Within transition-state theory on ωB97M-V//r2SCAN+rVV10, the reaction MoO2(acac)* + H2 → MoHO2* + Hacac on amorphous MoO3 with 4.1 OH per nm² (a model of molybdenum's native oxide), carrying the product of O-H* + MoO2(acac)2 → O-MoO2(acac)* + Hacac (1.46 nm² supercell, gas pressure 10 Pa) (remark: not checked against measurements; from a constrained structure, not a true saddle; one patch of a glass that a learned potential made; the precursor's own reaction is doubtful; with estimated vibrations) is found to have a log₁₀ of the net reaction rate per surface site (s⁻¹) at 150 °C, side reactions ignored of -16.3, a log₁₀ of the net reaction rate per surface site (s⁻¹) at 250 °C, side reactions ignored of -12.1, a log₁₀ of the net reaction rate per surface site (s⁻¹) at 350 °C, side reactions ignored of -9.5 and a log₁₀ of the net reaction rate per surface site (s⁻¹) at 450 °C, side reactions ignored of -7.6. H2O adsorbed on a full inhibitor layer of trimethylamine (bound by NMe3 → C3H8N* + ½ H2; 3.2 per nm²) on bare ruthenium(0001) (1.57 nm² supercell, gas pressure 10 Pa) was studied in transition-state theory on r2SCAN+rVV10 (remark: this method missed its lab check on layers' densities and losses; includes a rearrangement of the surface), where its log10 θ_mol,eq (fractional, non-reactive) at 250 °C equals -5.2. The reaction Ru(EtCp)2 → C14H17Ru* + H* (by C-H scission, on the surface's metal atoms; Ru(EtCp)2 = bis(ethylcyclopentadienyl)ruthenium) on bare tetragonal W2N(001), of the β-Mo2N type (1.46 nm² cell) was studied in RPBE//r2SCAN+rVV10 (remark: r2SCAN+rVV10 missed its lab check on barriers; crowded by its periodic images; its electronic state is in doubt; the adsorbed molecule has a nearly broken bond; the slab has a lower form), where its activation barrier relative to the adsorbed state equals 0.18 eV. The reaction Ru(C6H6)(chd·H)* + H2 → RuH(C6H6)* + chd·H2 on a-TiO2 at 4.1 OH nm⁻² with surface-bound O-Ru(C6H6)(chd·H)* from the Ru(C6H6)(chd) + O-H* step that moves H onto chd (1.46 nm² supercell, gas pressure 10 Pa) was studied in transition-state theory on HSE06-D3(BJ)//r2SCAN+rVV10 (remark: not checked against measurements; a lower path may exist; one patch of a glass that a learned potential made), where its Arrhenius E_a of the reaction from the adsorbed state at 250 °C equals 1.07 eV, its log10 of the surface reaction rate constant relative to the adsorbed state, k in s⁻¹, T = 250 °C equals 2.7, its log10 of the back-reaction rate constant in s⁻¹ at 250 °C equals 7.5 and its base-10 logarithm of the reactive sticking coefficient, 250 °C equals -9.9. The reaction O-H* + Y(MeCp)3 → O-Y(MeCp)2* + MeCpH (Y(MeCp)3 = tris(methylcyclopentadienyl)yttrium) at a full inhibitor layer of butanethiol (bound by BuSH + OH* → C4H9S* + H2O; 3.3 per nm²), less one molecule per cell, on amorphous HfO2 film surface with an areal OH density of 6.7/nm² (lateral cell area: 1.19 nm²) was studied in rev-vdW-DF2//r2SCAN+rVV10 (remark: not checked against measurements; one patch of a glass that a learned potential made), where its energy change of reaction from isolated reactants to adsorbed products equals -1.05 eV. Bis(ethylcyclopentadienyl)ruthenium adsorbed on a full inhibitor layer of aniline (bound by aniline → C6H6N* + ½ H2; 3.5 per nm²), less one molecule per cell, on W(110), with half a layer of O in threefold hollows (2×1) (1.70 nm² cell) was studied in transition-state theory on r2SCAN+rVV10 (remark: not checked against measurements; with estimated vibrations), where its E_a(molecular desorption, 250 °C) in the Arrhenius rate law equals 1.08 eV, its log10 of the prefactor of molecular desorption in s⁻¹ at 250 °C equals 18.2, its lg(k_des/s⁻¹), molecular desorption, T = 150 °C equals 5.3, its lg(k_des/s⁻¹), molecular desorption, T = 250 °C equals 7.8 and its lg(k_des/s⁻¹), molecular desorption, T = 350 °C equals 9.5. Within transition-state theory on optB88-vdW//r2SCAN+rVV10, the reaction RuCpEt(CO)2 → Ru(C5H5)(CO)2* + Et* (RuCpEt(CO)2 = dicarbonyl(cyclopentadienyl)(ethyl)ruthenium) at a full inhibitor layer of acetylacetone (enol) (bound by Hacac → C5H7O2* + ½ H2; 3.4 per nm²), less one molecule per cell, on TiN (100), bare (1.78 nm² supercell, gas pressure 10 Pa) (remark: not checked against measurements; its electronic state is in doubt; the product can fall back, so it assumes a further step that takes 1 s; with estimated vibrations) is found to have a log₁₀ of the net reaction rate per surface site (s⁻¹) at 150 °C, side reactions ignored of -6.4, a log₁₀ of the net reaction rate per surface site (s⁻¹) at 250 °C, side reactions ignored of -5.9 and a log₁₀ of the net reaction rate per surface site (s⁻¹) at 350 °C, side reactions ignored of -7.2. The reaction Ru(EtCp)* + H2 → RuH(EtCp)* + H* (with that H on an atom that held the fragment) on a-Al2O3 (7.2 OH/nm²) bearing O-Ru(EtCp)* formed by O-H* + Ru(EtCp)(dmpd) → O-Ru(EtCp)* + Hdmpd (lateral cell area: 1.11 nm²) was studied in optB88-vdW//r2SCAN+rVV10 (remark: not checked against measurements; a bond of the adsorbed molecule is much longer than in the gas; one patch of a glass that a learned potential made; the slab has a lower form), where its activation barrier relative to the adsorbed state equals 0.80 eV. The reaction [C7H7N]H* + Ru(EtCp)2 → [C7H7N]Ru(EtCp)* + EtCpH (Ru(EtCp)2 = bis(ethylcyclopentadienyl)ruthenium) at a full inhibitor layer of p-toluidine (bound by toluidine → C7H8N* + ½ H2; 4.0 per nm²), less one molecule per cell, on bare copper(111) (lateral cell area: 1.48 nm²) was studied in optB88-vdW//r2SCAN+rVV10 (remark: not checked against measurements), where its overall reaction energy, separated reactants to separated products equals -0.24 eV. The reaction O-H* + TiBr4 → O-TiBr3* + HBr at a full inhibitor layer of (dimethylamino)trimethylsilane (bound by SiMe3(NMe2) + H* → SiC3H9* + C2H7N; 2.8 per nm²), less one molecule per cell, on amorphous SiO2 film surface with an areal OH density of 4.1/nm² (lateral cell area: 1.45 nm²) was studied in ωB97M-V//r2SCAN+rVV10 (remark: not checked against measurements; one patch of a glass that a learned potential made; the slab has a lower form), where its ΔE_TS (vs. separated reactants) equals 0.32 eV, its activation barrier relative to the adsorbed state equals 0.91 eV, its ΔE_TS = E_TS(with inhibitor) − E_TS(without inhibitor), best site on each surface equals 0.49 eV, its energy change of reaction from isolated reactants to adsorbed products equals -0.24 eV and its overall reaction energy, separated reactants to separated products equals 0.05 eV. The reaction Mo(NtBu)2(NMe2)* + H2 → MoH(NtBu)2* + HNMe2 on Cu2O(100) with 5.6 bridging OH per nm² (a model of copper's native oxide), carrying the product of O-H* + Mo(NtBu)2(NMe2)2 → O-Mo(NtBu)2(NMe2)* + HNMe2 (1.43 nm² supercell, gas pressure 10 Pa) was studied in transition-state theory on r2SCAN+rVV10 (remark: not checked against measurements; a higher saddle may lie on the way; an approximate top, which may be no true saddle), where its log₁₀ of the net reaction rate per surface site (s⁻¹) at 150 °C, side reactions ignored equals -6.3, its log₁₀ of the net reaction rate per surface site (s⁻¹) at 250 °C, side reactions ignored equals -4.6, its log₁₀ of the net reaction rate per surface site (s⁻¹) at 350 °C, side reactions ignored equals -3.5 and its log₁₀ of the net reaction rate per surface site (s⁻¹) at 450 °C, side reactions ignored equals -2.7. The reaction C5H7O2* + H* → Hacac at a full inhibitor layer of acetylacetone (enol) (bound by Hacac + OH* → C5H7O2* + H2O; 2.5 per nm²) on model ruthenium native oxide, disordered RuO2 on Ru(0001), OH density 3.8 per nm² (lateral cell area: 1.57 nm²) was studied in transition-state theory on optB88-vdW//r2SCAN+rVV10 (remark: r2SCAN+rVV10 missed its lab check on layers' densities and losses; a higher saddle may lie on the way; a structure isn't fully relaxed; its electronic state is in doubt; one patch of a glass that a learned potential made; other bonds change too), where its Arrhenius activation energy in the forward direction at 250 °C equals 2.26 eV, its base-10 logarithm of the forward rate constant in s⁻¹ at 250 °C equals -7.5 and its log10 of the back-reaction rate constant in s⁻¹ at 250 °C equals 10.0.